- tetragonal LaTh2 in P4/nmm, no. 129: PBEsol with the coupling to phonons Sommerfeld coefficient γ 14.77 mJ/(mol K²)
- Hf2CN in R-3m: PBEsol with the coupling to phonons Sommerfeld coefficient γ 3.07 mJ/(mol K²)